Calculated properties

r2SCAN, for the best-conducting or the mean polarisation gives RbBa<sub>3</sub>Bi<sub>4</sub>O<sub>12</sub> in R-3c an energy of the lowest plasmon for the best-conducting or the mean polarisation of 1.78 eV.
r2SCAN, for the best-conducting or the mean polarisation gives ScO in Fm-3m an energy of the lowest plasmon for the best-conducting or the mean polarisation of 4.16 eV.
r2SCAN+rVV10, for the best-conducting or the mean polarisation gives Ti<sub>2</sub>CdC MAX phase an energy of the lowest plasmon for the best-conducting or the mean polarisation of 12.53 eV.
r2SCAN, for the best-conducting or the mean polarisation predicts that Li<sub>2</sub>MgPb<sub>3</sub> in P4/mmm (wavelength: 413, thickness: 10) has an energy of the lowest plasmon for the best-conducting or the mean polarisation of 12.76 eV.
PBE, for the best-conducting or the mean polarisation predicts that RbSrBi2O6 in Fm-3m (wavelength: 633, thickness: 10) has an energy of the lowest plasmon for the best-conducting or the mean polarisation of 1.40 eV and a photon energy at which transitions between bands give an ε2 of 1 for the best-conducting or the mean polarisation of 1.37 eV.
r2SCAN, for the best-conducting or the mean polarisation gives CaAuZn in Pnma (remark: above a zero of ε1 at 3.97 eV that is too damped to count) an energy of the lowest plasmon for the best-conducting or the mean polarisation of 8.74 eV.
r2SCAN, for the best-conducting or the mean polarisation gives Pt3Ga2Al3Si in P3m1 an energy of the lowest plasmon for the best-conducting or the mean polarisation of 17.25 eV.
r2SCAN, for the best-conducting or the mean polarisation gives BaZn<sub>2</sub>Si<sub>2</sub> in I4/mmm (remark: above a zero of ε1 at 0.98 eV that is too damped to count) an energy of the lowest plasmon for the best-conducting or the mean polarisation of 12.87 eV.